Simulation summary

formula & symmetry & method & remark & highest zone-center phonon frequency [cm-1] \\
\hline
Ti6Pb2O & P-3m1 & MACE-MPA-0 (machine-learned potential) & without LO-TO splitting & 448 \\
InGa4As4Sb & Cm & PET-OMat-S (machine-learned potential) & without LO-TO splitting & 243 \\